## Se2TeZn3 in Cc
r2SCAN+rVV10 results
rate of change of the top mode's frequency with pressure: 6.7 cm-1/GPa
Grüneisen parameter γi of the highest-wavenumber mode: 1.88
minimum phonon Gruneisen parameter with a low-frequency cutoff of 50 cm-1: -1.0
volumetric elastic modulus: 62 GPa

## scandium copper oxide Sc3CuO in Cmcm
r2SCAN results
superconducting energy gap: 0.25 meV
relative spread of the superconducting gap: 40 %
London magnetic penetration depth: 100 nm
ξ: 110 nm
renormalized Sommerfeld coefficient γ0(1 + λep): 17 mJ/(K² mol of formula units)
spin-summed Fermi-level DOS: 0.95 per eV per atom